With LDA, we obtain for BaMg2Ge2 [I4/mmm] (remark: doubtful: it includes the strain energy of another functional's geometry) an enthalpy of formation of -0.57 eV per atom.
Calculations on TaNiAl$_2$ intermetallic [P4/mmm, tetragonal] with r2SCAN yield an enthalpy of formation of -0.49 eV per atom.
Calculations on zirconium niobium oxide (ZrNbO$_4$) [I4$_1$md, tetragonal] with SevenNet-0 (machine-learned potential) yield an enthalpy of formation of -2.87 eV per atom.
With PBEsol, we obtain for GdPd$_2$Ga$_3$ intermetallic [P6/mmm, hexagonal] an enthalpy of formation of -0.78 eV per atom.
Calculations on lanthanum nickel copper germanide (La$_2$NiCuGe$_2$) [P$\bar{6}$m2, hexagonal] with PBEsol yield an enthalpy of formation of -0.70 eV per atom.
Calculations on Ti$_5$Pt$_3$ intermetallic [Cmmm, orthorhombic] with PBEsol yield an enthalpy of formation of -0.72 eV per atom.
Calculations on Ti4ZnGe7 [I-4m2] with PBEsol yield an enthalpy of formation of -0.51 eV per atom.
Calculations on BaMgIn2Ga2 [P-3m1] with HSE06 (remark: doubtful: it includes the strain energy of another functional's geometry) yield an enthalpy of formation of -0.32 eV per atom.
With HSE06, we obtain for barium titanium manganese selenide (Ba$_2$TiMnSe$_6$) [P$\bar{3}$m1, trigonal] (remark: doubtful: it includes the strain energy of another functional's geometry) an enthalpy of formation of -1.42 eV per atom.
With TM, we obtain for strontium copper chromium sulfide (SrCuCrS$_3$) [P2$_1$/m, monoclinic] (remark: doubtful: it includes the strain energy of another functional's geometry) an enthalpy of formation of -1.16 eV per atom.
With HSE06, we obtain for YSc2S3 [P-3m1] (remark: doubtful: it includes the strain energy of another functional's geometry) an enthalpy of formation of -2.08 eV per atom.
With LDA, we obtain for PdCo2AuIn6 [Pm] (remark: doubtful: it includes the strain energy of another functional's geometry) an enthalpy of formation of -0.18 eV per atom.
With SG4, we obtain for BeZn$_3$S$_2$Se$_2$ [R3m, rhombohedral] (remark: doubtful: it includes the strain energy of another functional's geometry) an enthalpy of formation of -0.70 eV per atom.
Calculations on manganese iron boride (Mn$_2$FeB$_2$) [P4/mbm, tetragonal] with r2SCAN (remark: doubtful) yield an enthalpy of formation of -0.35 eV per atom.
Calculations on La3RhPt2Sn3 [P-62m] with HSE06 (remark: doubtful: it includes the strain energy of another functional's geometry) yield an enthalpy of formation of -1.21 eV per atom.
With PET-OMat-S (machine-learned potential), we obtain for CsICl6 [R-3m] an enthalpy of formation of -0.89 eV per atom.
With PBEsol, we obtain for Sc$_3$AsTe$_3$ [P2$_1$/m, monoclinic] an enthalpy of formation of -1.25 eV per atom.
Calculations on CoOs$_3$Ga intermetallic [Cm, monoclinic] with PBEsol yield an enthalpy of formation of 0.15 eV per atom.
With r2SCAN, we obtain for Mg2TaN3 [C2/m] an enthalpy of formation of -1.32 eV per atom.
Calculations on Zr4TiIn5 [P4/mmm] with HSE06 (remark: doubtful: it includes the strain energy of another functional's geometry) yield an enthalpy of formation of -0.37 eV per atom.
With LDA, we obtain for lithium calcium yttrium sulfide (LiCa$_2$Y$_3$S$_6$) [C2/m, monoclinic] (remark: doubtful: it includes the strain energy of another functional's geometry) an enthalpy of formation of -2.20 eV per atom.
With PBEsol, we obtain for LaPdAuIn [R3m] an enthalpy of formation of -0.71 eV per atom.
With SCAN, we obtain for Al$_3$Ga$_2$N$_3$As$_2$ [C2, monoclinic] (remark: doubtful: it includes the strain energy of another functional's geometry) an enthalpy of formation of -0.64 eV per atom.
Calculations on LuNiPb [P-62m] with MS-PBEl (remark: doubtful: it includes the strain energy of another functional's geometry) yield an enthalpy of formation of -0.44 eV per atom.